DFT results

[LDA] HfZrAu2 in P4mm: average volume per atom = 19 Å³ per atom
[v2-sregTM] La5Zn4Al in P4/mmm: D(E) averaged from about 0.2 eV below to about 0.2 eV above E_F = 1.071 states/eV per atom
[PBEsol] SrPt2Si in P6222, (11-20)-oriented surface, thickness t = 10.3 Å: surface energy σ = 1.5 J m⁻²
[PBEsol] In2Si2O7 (indium disilicate) in C2/m, Co_{In}, 1 out of 6: substitutional energy = 3.2 eV
[OFR2] Mo6SnSe8 Chevrel phase, V_{Mo}^0, supercell of 30 atoms: D(E) averaged from about 0.4 eV below to about 0.4 eV above E_F = 0.472 states/eV per atom
[PBEsol] YIrZn in P31m: lattice parameter a = 7.019 Å, cell length c = 3.889 Å
[LDA] HfZrBiSb in P-3m1: D(E) averaged from about 0.2 eV below to about 0.2 eV above E_F = 0.361 states/eV per atom
[PBEsol] CaPt2In in P63/mmc, (10-10) surface, 11.8 Å film: surface energy σ = 1.4 J m⁻²
[r²SCAN] La2PtAs2 in P63/mmc, (10-10) surface, 3.8 Å film: EA = 2.6 eV
[r2SCAN+rVV10] BaHfS3 (barium hafnium sulfide) in R-3c, V_{S}^0, 30-atom simulation cell, with respect to the elemental phases: E_form = 4.0 eV
[OFR2] Heusler TiCu2Al: D(E) averaged from about 0.2 eV below to about 0.2 eV above E_F = 0.412 states/eV per atom, Fermi velocity averaged over the Fermi surface = 5.134 10⁵ m/s
[HSE06+D3(BJ)] Bi5SbS4Te5 in P3m1, Br substituting for S (site 1 of 4), 1 in 12 (remark: doubtful: it includes the strain energy of another functional's geometry): substitutional energy = 0.1 eV
[HSE06] YSc2 in P-3m1: D(E) averaged from about 0.4 eV below to about 0.4 eV above E_F = 1.313 states/eV per atom
[PBEsol] hexagonal lanthanum bromide, (0001)-oriented surface, thickness t = 6.7 Å: surface energy σ = 0.4 J m⁻²
[PBEsol] ZrTi4Co in P4/mmm, (101) surface, 11.4 Å film: magnetization M = 0.0 μ_B/atom
[r²SCAN] Ag3NbSe2Te2 in Cmm2: lattice parameter a = 8.676 Å, b = 9.181 Å, cell length c = 6.302 Å
[PBEsol] La3RuTe in C2/m: D(E) averaged from about 0.4 eV below to about 0.4 eV above E_F = 0.721 states/eV per atom
[HSE06] Al2B5N7 in C2, P_{N} (site 1 of 4), x_P = 14.3%: calculated largest gap near E_F = 3.738 eV, calculated energy separation between the highest filled and lowest empty states = 3.738 eV
[PBEsol] BaSi2 (barium disilicide) in Pnma, Be_{Si} (site 3 of 3), 1 out of 16: lattice parameter a = 8.775 Å, b = 6.655 Å, cell length c = 11.29 Å, doped-site bond distance d_avg, averaged over the 3 nearest neighbours = 2.306 Å, relative change in mean atomic volume = -0.971 %
[MACE-MPA-0 (machine-learned potential)] Fe2PdNi5 in Pbam: formation energy from the elements = -0.1 eV atom⁻¹
[LDA] ordered MgZr0.5Ti0.5 in P4mm, (110)-oriented surface, thickness t = 8.4 Å: D(E) averaged from about 0.2 eV below to about 0.2 eV above E_F = 1.199 states/eV per atom
[AM05] Ti4IrAu in P4/mmm, Cu_{Ir}, 1 out of 4 (remark: doubtful: it includes the strain energy of another functional's geometry): substitutional energy = 1.6 eV
[HSE06] Cd2HgSe2Te in Imm2, (010) surface, 11.1 Å film: ionization potential (IP) = 5.8 eV
[r²SCAN] TiNbCN in P4mm, neutral Ti vacancy (next to 5 C and 1 N), 32-atom cell: D(E) averaged from about 0.4 eV below to about 0.4 eV above E_F = 0.336 states/eV per atom
[PBEsol] CaSn4Se6 in Cmm2: formation energy from the elements = -0.6 eV atom⁻¹
[HSE06] RbNaPb2As2 in P3m1, (11-20)-oriented surface, thickness t = 10.7 Å: EA = 2.9 eV
[HISS] Li3AcAsP in C2/m: bulk modulus = 55 GPa
[PBEsol+DMFT] Ti2FeCoSb2 in R3m: maximum dynamically screened moment of a d shell in the paramagnetic state = 0.781 μB, highest instantaneous on-site magnetic moment of the d electrons = 1.792 μB, effective mass enhancement = 1.589
[PBEsol] KTlCdSnTe4 in I222: electron effective mass m* = 0.25 m_0
[PBEsol] Pt8Pd, (110) film, about 12 Å thick ({100} on the underlying cubic axes), with Ru for the outermost Pt: avg. NN distance r_NN = 2.665 Å, thickness excluding van der Waals radii = 9.486 Å, distance from a substituted site to the nearest host atom in the film = 2.610 Å
[HSE06] Cs2NaTiF6 in Fm-3m, Ti_{i}^0, supercell of 30 atoms: D(E) averaged from about 0.4 eV below to about 0.4 eV above E_F = 0.046 states/eV per atom, spin polarisation near the Fermi level = 62.36 %, net spin magnetic moment per cell = 3 μB, maximum site-projected spin moment = 0.770 μB
[MACE-MPA-0 (machine-learned potential)] La5Ga2 in C2/c, In_{Ga}, 1 out of 8: substitutional energy = 0.0 eV